Computed values

1. CuIr5MoW5 [Pm], Re replacing W (site 5 of 5), site fraction 1/10: HISS density of states within about 0.4 eV of the Fermi level 0.401 states/eV per atom
2. hcp Al [P63/mmc], Pt substituting for Al, 1 in 36: MGGAC (remark: doubtful) density of states within about 0.4 eV of the Fermi level 0.342 states/eV per atom
3. Mo2NbReS8 [Pmm2], F replacing S (next to 1 Mo and 2 Nb), site fraction 1/16: rVV10 density of states within about 0.4 eV of the Fermi level 0.369 states/eV per atom
4. Mg2PtSiSr [I4mm]: AM05 density of states within about 0.4 eV of the Fermi level 0.438 states/eV per atom
5. BiZr [P2_13], neutral Zr vacancy, 32-atom host supercell: r²SCAN density of states within about 0.4 eV of the Fermi level 0.535 states/eV per atom
6. CrNbP [P31m], Cl replacing P (next to 6 Cr and 3 Nb), site fraction 1/9: LDA density of states within about 0.4 eV of the Fermi level 0.861 states/eV per atom, net spin moment of the cell 0.003 μB, largest spin moment on one atom 0.001 μB
7. Au7AgSn2Sb2 [C2/m], Al substituting for Sn, 1 in 8: GGA-PBEsol density of states within about 0.4 eV of the Fermi level 0.376 states/eV per atom
8. Mo3VSe8 [P-6m2]: r2SCAN+rVV10 (remark: doubtful: the average over energy may be far from the value at the Fermi level itself, and can even change the other way) density of states within about 0.4 eV of the Fermi level 0.116 states/eV per atom, spin polarisation near the Fermi level -19.70 %